DFT results

At the transition-state theory on rev-vdW-DF2//r²SCAN+rVV10 level, the reaction N-H* + MoCp2H2 → N-MoH(C5H5)2* + H2 (MoCp2H2 = bis(cyclopentadienyl)dihydridomolybdenum) at a full inhibitor layer of acetylacetone (enol) (bound by Hacac + NH2* → C5H7O2* + NH3; 3.4 per nm²) on amorphous Si3N4 with surface densities of 4.3 NH2 and 4.3 NH per nm² (1.16 nm² cell, gas at 10 Pa) (remark: not checked against measurements; from a constrained structure, not a true saddle; its edge-sharing tetrahedra may be unusually reactive; its electronic state is in doubt; one patch of a glass that a learned potential made; the slab has a lower form; with estimated vibrations) shows a log10 of the rate constant from the adsorbed state in s⁻¹ at 250 °C of -50.8.
According to transition-state theory on rev-vdW-DF2//r²SCAN+rVV10, the reaction GeH4 → GeH3* + H* (with the H going to the surface's O, opening one of the surface's Si-O bonds) on amorphous SiO2 with 4.1 OH per nm² (1.45 nm² cell, gas at 10 Pa) (remark: this method missed its lab check on sticking probabilities; one patch of a glass that a learned potential made; the reference surface relaxed to a lower form; the slab has a lower form; with estimated vibrations) has a log10 of the rate constant from the adsorbed state in s⁻¹ at 250 °C of -10.5.
According to transition-state theory on optB88-vdW//r²SCAN+rVV10, the reaction [C6H5N]H* + HfCp(NMe2)3 → [C6H5N]Hf(C5H5)(NMe2)2* + HNMe2 (HfCp(NMe2)3 = (cyclopentadienyl)tris(dimethylamido)hafnium) at a full inhibitor layer of aniline (bound by aniline + OH* → C6H6N* + H2O; 4.2 per nm²), less one molecule per cell, on a-HfO2 with a surface OH coverage of 6.7 per nm² (1.19 nm² cell, gas at 10 Pa) (remark: not checked against measurements; an unconfirmed saddle; one patch of a glass that a learned potential made; with estimated vibrations) has a log10 of the rate constant from the adsorbed state in s⁻¹ at 250 °C of -6.8.
At the transition-state theory on rev-vdW-DF2//r²SCAN+rVV10 level, the reaction [C5H14NSi]* + SiH2(NEt2)2 → NEt2* + [C5H14NSi]SiH2(NEt2)* (SiH2(NEt2)2 = bis(diethylamino)silane) at a full inhibitor layer of (dimethylamino)trimethylsilane (bound by SiMe3(NMe2) → SiC5H14N* + ½ H2; 1.9 per nm²) on Ru (0001), bare (1.57 nm² cell, gas at 10 Pa) (remark: not checked against measurements; from a constrained structure, not a true saddle; with estimated vibrations) shows a log10 of the rate constant from the adsorbed state in s⁻¹ at 250 °C of -21.5.
According to transition-state theory on optB88-vdW//r²SCAN+rVV10, the reaction Mo(CO)6 → Mo(CO)5* + CO at a full inhibitor layer of benzotriazole (bound by benzotriazole + OH* → C6H4N3* + H2O; 3.6 per nm²) on a-Al2O3 with a surface OH coverage of 7.2 per nm² (1.11 nm² cell, gas at 10 Pa) (remark: not checked against measurements; from a constrained structure, not a true saddle; one patch of a glass that a learned potential made; the slab has a lower form; with estimated vibrations) has a log10 of the rate constant from the adsorbed state in s⁻¹ at 250 °C of -46.5.
According to transition-state theory on rev-vdW-DF2//r²SCAN+rVV10, the reaction Ru(tmm)(CO)3 → C7H5O3Ru* + H* (by C-H scission; Ru(tmm)(CO)3 = tricarbonyl(trimethylenemethane)ruthenium) at a full inhibitor layer of acetic acid (bound by AcOH → C2H3O2* + ½ H2; 7.4 per nm²), less one molecule per cell, on W (110), bare (1.48 nm² cell, gas at 10 Pa) (remark: not checked against measurements; a lower path may exist; with estimated vibrations) has a log10 of the rate constant from the adsorbed state in s⁻¹ at 250 °C of -17.6.